DFT results

alpha-cristobalite SiO₂ (101) surface carrying 4.9 × 10¹⁴ single silanols/cm², band of the O-H stretch of weakly hydrogen-bonded OH bonded to Si (the lower in wavenumber of 2 such; 2 modes per cell) at the reacting site before the step O-H* + HfCp2Me2 → O-Hf(C5H5)2Me* + CH4, 1.6 nm² cell by r2SCAN+rVV10 (remark: such values missed their lab check in r2SCAN+rVV10) → harmonic wavenumber (intensity-weighted mean) 3697 cm-1, harmonic wavenumber with D in place of H 2693 cm-1